Simulation summary

Calculations on the gas-phase reaction In(MeCp)3 → In(MeCp)2 + MeCp with PBE0-D3(BJ) yield a d_min(In-C) to the leaving ligand in the reactant of 2.232 Å, a max. In-C bond length, leaving ligand in reactant of 3.338 Å, a Σ(Wiberg-Mayer bond orders) to the leaving ligand of 0.88, a relaxed force constant of the breaking bond of 130 N/m, a sum of Bader atomic charges over the leaving ligand in the reactant of -0.44 e and an electronic dissociation energy to unrelaxed fragments of 256 kJ mol⁻¹.